Simulation summary

CH$_2$CHCH* + O* -> CHCHCH* + OH* on Ir (100) by RPBE//rev-vdW-DF2 -> activation energy E$_a$ (reference: reactants adsorbed separately) 1.05 eV
the reaction Ru(dmpd)2* + H* → Ru(dmpd)* + Hdmpd* on Ru(0001) precovered with 5.0 H per nm², 1.59 nm² cell, Hdmpd: 2,4-dimethyl-1,3-pentadiene, dmpd: 2,4-dimethylpentadienyl by r²SCAN+rVV10//rev-vdW-DF2 (remark: the same calculation in rev-vdW-DF2 missed its lab check on clean surfaces' barriers; the search may have missed a lower arrangement of the layer; only an estimate, as no saddle converged) -> activation energy E$_a$ (reference: reactants adsorbed separately) 0.70 eV